At the DFT-r2SCAN level, RaScO3 (space group Pm-3m, cubic) shows a magnetic moment of 0.2 μB per atom.
According to r²SCAN+rVV10, RaHfS3 (space group Pnma, orthorhombic) has a magnetic moment of 0.0 μB per atom.
At the r²SCAN+rVV10 level, KBa6SrBi3Te3 (space group R3) shows a magnetic moment of 0.0 μB per atom.
At the PBE0 level, MgTa2O6 (space group P42/mnm, tetragonal) shows a magnetic moment of 0.0 μB per atom.
At the DFT-r2SCAN level, FeSi (space group Pnma, orthorhombic) shows a magnetic moment of 0.0 μB per atom. Experiment gives FeSi (phase not stated) a saturation moment per atom of 0.1 μB (5 K, disordered alloy, per Fe atom, magnetisation measurements).
According to r²SCAN+rVV10, AcOBr (space group P4/nmm, tetragonal) has a magnetic moment of 0.0 μB per atom.
According to DFT-r2SCAN, Y15AgTi15MoO56 (space group R-3m, rhombohedral) has a magnetic moment of 0.0 μB per atom.
According to r²SCAN+rVV10, Hf5Pt2Cu3In3Sn2 (space group C2) has a magnetic moment of 0.0 μB per atom.
At the DFT-HSE06 level, Bi12AuTa3O28 (space group P1) shows a magnetic moment of 0.0 μB per atom.
According to r²SCAN+rVV10, Bi7Te8Se2Cl2 (space group R-3m) has a magnetic moment of 0.0 μB per atom.
According to DFT-r2SCAN, Sr2Al8C7 (space group R-3m, rhombohedral) has a magnetic moment of 0.0 μB per atom.
At the DFT-r2SCAN level, Ba3ZnO4 (space group R-3c, rhombohedral) shows a magnetic moment of 0.0 μB per atom.